Calculated properties

Q: What does r²SCAN give for OsSSb [P2₁/c, #14]?
A: The ΔH_f is -0.34 eV per atom.

Experiment gives SnI4 (Pa-3) a formation enthalpy of -214.3 kJ/mol, or -0.4442 eV/atom (298 K).
Task: estimate the r2SCAN+rVV10 result for SnI4 [P-43m].
Answer: ΔH_f -0.37 eV per atom

Q: What does r²SCAN give for Dy3CuGeSe7 [P63]?
A: The ΔH_f is -1.48 eV per atom.

Task: estimate the r2SCAN+rVV10 result for Cs2NaYH6 [Fm-3m].
Answer: ΔH_f -0.41 eV per atom

Task: estimate the r2SCAN+D4 result for Ag2HgSI2 [Cmc21].
Answer: ΔH_f -0.28 eV per atom

Q: What does r²SCAN give for M'-LuO₄Ta (treated as non-magnetic)?
A: The ΔH_f is -3.52 eV per atom.

Q: What does r²SCAN give for perovskite AlCTi₃?
A: The ΔH_f is -0.67 eV per atom.

Measurements on Br2O2W (phase not stated) find a formation enthalpy of -710.4 kJ/mol (single crystal).
Q: What does r2SCAN+rVV10 give for Br₂O₂W [Cc, #9]?
A: The ΔH_f is -1.56 eV per atom.